First-principles data

a-InGaZnO4 at a low density of 4.75 g/cm³, O atom (of a hydroxyl; neighbours Zn at 2.08 Å (which has 4 O), Zn at 2.13 Å (4 O), In at 2.17 Å (5 O); H at 0.971 Å; 0.97 Å from the defect) at interstitial H (charge -1; as a hydroxyl; nearest metals Zn at 2.5 Å, In at 2.6 Å, Zn at 2.6 Å, In at 3.0 Å and Zn at 3.0 Å) / r²SCAN ΔSCF (remark: a learned potential made the glass; it may ionize in a larger cell; metals trap two of the electrons, and in HSE06 such forms are almost never as stable as charge +1; without the cell's charged background, about 0.2 eV higher per unit of positive charge) / XPS chemical shift ΔE_b of the O 1s level relative to its mean in the defect-free film: 1.67 eV